crystal	symmetry	case	theory	remark	result
Ti<sub>3</sub>Ru<sub>2</sub>	P4/mmm	(1 1 0) surface, 8.6 Å film	HSE12	doubtful: it includes the strain energy of another functional's geometry	specific surface energy 2.74 J m⁻²
Cu2ZnSiS3Se	Cm	-	SCAN+rVV10	-	hole effective mass (harmonic mean over directions) 0.589 m₀
MgCoO<sub>3</sub>	R-3	(0001) surface, 9.0 Å film	PBEsol	-	highest spin magnetic moment among all atomic sites 0.675 μ_B
PdGa	P2<sub>1</sub>3	(0 0 1) surface, 12.2 Å film	N12	doubtful: it includes the strain energy of another functional's geometry	specific surface energy 1.25 J m⁻²
rocksaline MgMoN<sub>2</sub>	-	point defect Hf<sub>Mo</sub>, 1 in 8	HSE06	-	calculated widest gap in the density of states around E<sub>F</sub> 0.357 eV; calculated highest occupied to lowest unoccupied eigenvalue gap 0.000 eV
Mg<sub>6</sub>Bi<sub>2</sub>N	Fm-3m	(1 1 1) surface, 20.8 Å film	r2SCAN	-	N(E) within ~0.2 eV of E<sub>F</sub> 0.184 states/eV per atom
Al<sub>5</sub>AsTe<sub>2</sub>Se<sub>2</sub>	Immm	-	PBEsol	-	polycrystalline transverse sound velocity 2.348 km/s; Debye temperature (elastic) 282.9 K
MgAuIn	F-43m	(1 1 0) surface, 11.4 Å film	PBEsol	-	work function 4.12 eV